Calculated properties

1. LiNH2O3 (space group P21/c), sheet, 2 layers: HSE06@PBE electron affinity 2.49 eV
2. orthorhombic AuKS(100) surface (space group Cmcm), 15.7 Å film: WC computed band gap 1.98 eV
3. orthorhombic CoSiTi(001) surface (space group Pnma), 10.3 Å film: DFT (r2SCAN) density of states within about 0.2 eV of the Fermi level 0.984 states/eV per atom
4. rhombohedral Cd2HfO6Zr (space group R3): DFT-LDA hole mass (harmonic mean over directions) 2.133 m_e, energy of mixing from CdZrO3 and CdHfO3 in the R3c structure 0.647 meV/atom
5. orthorhombic Al2AsGa3Sb4 (space group Imm2): rSCAN (remark: doubtful: it includes the strain energy of another functional's geometry) energy of formation -0.28 eV/atom
6. monoclinic CHf2N4Zr3 (space group Cm), neutral Zr vacancy (VZr) (site 1 of 3), 30-atom cell: DFT (r2SCAN) mean outward shift of the defect site's first shell of neighbours 0.107 Å, largest shift of a host atom 0.123 Å
7. monoclinic HfTe4V (space group P2/m), two-dimensional crystal, 2 layers: DFT (r2SCAN) net moment 0.26 μB/atom
8. tetragonal AsIn2Sb (space group P-4m2): DFT (PBE) lattice constant a 4.532 Å, lattice constant c 6.424 Å, density 5.367 g/cm³, mean distance to the nearest neighbour 2.748 Å, mean distance from In to its 4 nearest neighbours 2.779 Å
9. hexagonal AsKMg (space group P63mc), Mg-site Ga (GaMg), 1 in 8: DFT (PBEsol) lattice constant a 4.438 Å, lattice constant c 11.31 Å, mean distance from the doped site to its 3 nearest neighbours 2.532 Å, change in volume per atom -0.633 %
10. tetragonal HfO6Pb2Ti (space group I4mm), neutral O vacancy (VO) (next to 1 Ti), 30-atom cell, from the pure elements: DFT (r2SCAN) (remark: doubtful: it includes the strain energy of another functional's geometry) defect formation energy 5.59 eV
11. Hf2TiSe3Te3 (space group Cm), sheet, 1 layer: PBE+D3(BJ) cleavage energy 0.49 J/m2
12. orthorhombic Ge2Si2TaW(010) surface (space group Amm2), 9.3 Å film: DFT (PBEsol) computed band gap 0.00 eV
13. hexagonal MoSe4Ta (space group P-6m2), neutral Se vacancy (VSe) (next to 3 Mo), 24-atom cell, from the pure elements: DFT-LDA (remark: doubtful: it includes the strain energy of another functional's geometry) defect formation energy 3.53 eV
14. tetragonal Mn2NiZn(110) surface (space group P4/mmm), 4.1 Å film: DFT (PBEsol) density of states within about 0.2 eV of the Fermi level 0.627 states/eV per atom, spin polarisation near the Fermi level -25.15 %, largest spin moment on one atom 4.075 μB
15. trigonal CdS2Zn (space group P3m1): HSE06@PBE computed band gap 2.35 eV
16. Hf3Rh3SiGe2 (space group P-6): DFT-LDA (remark: doubtful: it includes the strain energy of another functional's geometry) energy of formation -0.96 eV/atom